DFT results

A H interstitial defect in Mg4VO5 (space group I4/m, #87) was studied in r2SCAN+U, where its binding energy of a single interstitial H atom equals -2.48 eV, its partial atomic volume of a single added H atom equals 3.9 Å^3 and its total magnetic moment of the cell with one extra H atom relative to the pristine cell equals 1 Bohr magnetons.

Within DFT-r2SCAN, a H interstitial defect in Ca6Ni16Si7 (space group R3m, #160) is found to have a binding energy of a single interstitial H atom of 0.36 eV, a partial atomic volume of a single added H atom of 3.7 Å^3 and a total magnetic moment of the cell with one extra H atom relative to the pristine cell of 0.00 Bohr magnetons.

Interstitial H in CaCeAlSiO6 (space group R3) was studied in r2SCAN+U (remark: may include the filling of a band), where its binding energy of a single interstitial H atom equals -3.79 eV.

Within r2SCAN+U, a H interstitial defect in Ni7MnO8 (space group Fm-3m, #225) is found to have a binding energy of a single interstitial H atom of -2.15 eV, a partial atomic volume of a single added H atom of 4.9 Å^3 and a total magnetic moment of the cell with one extra H atom relative to the pristine cell of 1 Bohr magnetons.

A H interstitial defect in β-NiAs2 was studied in DFT-r2SCAN, where its binding energy of a single interstitial H atom equals -0.85 eV, its partial atomic volume of a single added H atom equals 6.5 Å^3 and its total magnetic moment of the cell with one extra H atom relative to the pristine cell equals 0.00 Bohr magnetons.

A H interstitial defect in Na3Pt4Ga7 (space group Immm, #71) was studied in DFT-r2SCAN, where its binding energy of a single interstitial H atom equals -0.04 eV, its partial atomic volume of a single added H atom equals 12.1 Å^3 and its total magnetic moment of the cell with one extra H atom relative to the pristine cell equals 0.00 Bohr magnetons.

Within DFT-r2SCAN, a H interstitial defect in LiZr2TaN4 (space group P4/mmm, #123) is found to have a binding energy of a single interstitial H atom of -0.72 eV, a partial atomic volume of a single added H atom of 3.4 Å^3 and a total magnetic moment of the cell with one extra H atom relative to the pristine cell of 0.00 Bohr magnetons.

A H interstitial defect in TiTaC2 (space group I4_1/amd, #141) was studied in DFT-r2SCAN, where its binding energy of a single interstitial H atom equals -1.57 eV, its partial atomic volume of a single added H atom equals 3.0 Å^3 and its total magnetic moment of the cell with one extra H atom relative to the pristine cell equals 0.00 Bohr magnetons.

A H interstitial defect in LiScTe2 (space group P-3m1, #164) was studied in DFT-r2SCAN, where its binding energy of a single interstitial H atom equals -1.64 eV, its partial atomic volume of a single added H atom equals -3.8 Å^3 and its total magnetic moment of the cell with one extra H atom relative to the pristine cell equals 0.00 Bohr magnetons.

Within DFT-r2SCAN, a H interstitial defect in La2InAlO6 (space group P2_1/c, #14) is found to have a binding energy of a single interstitial H atom of -3.03 eV, a partial atomic volume of a single added H atom of 12.5 Å^3 and a total magnetic moment of the cell with one extra H atom relative to the pristine cell of 1 Bohr magnetons.

Within DFT-r2SCAN, a H interstitial defect in Mo3Ge2Si4 (space group Fmmm, #69) is found to have a binding energy of a single interstitial H atom of -1.18 eV and a partial atomic volume of a single added H atom of 3.3 Å^3.

Interstitial H in Mg7In2 (space group P-31m) was studied in DFT-r2SCAN (remark: in a cell of 9 atoms), where its binding energy of a single interstitial H atom equals 0.02 eV and its partial atomic volume of a single added H atom equals 2.0 Å^3.